Simulation summary

With r2SCAN+D3(BJ), we obtain for Ga2IClBr4 in P1 a softest optical mode frequency at q = 0 (negative if unstable) of 58.18 cm-1.
With GGA-PBEsol, we obtain for LiRuBr6 in R-3 (remark: not the ground state; doubtful) a softest optical mode frequency at q = 0 (negative if unstable) of 61.54 cm-1.
Calculations on B11 TiCu (ε_biax = +2.4% in the (100) plane, all other strains zero) with EAM (force field) yield a softest optical mode frequency at q = 0 (negative if unstable) of 152.4 cm-1.
With GGA-PBEsol, we obtain for Sr4GeTeI2 in P2/m (-1.5% uniaxial strain along [100]) a softest optical mode frequency at q = 0 (negative if unstable) of 41.01 cm-1.